First-principles data

crystal	symmetry	method	remark	formation energy referenced to the P-62m phases of TiNiCd and TiNiSi [meV/atom]
CdNi3Ti3Si2	Amm2	GGA-PBEsol	doubtful: the cell and its end members may not have kept one structure	7.106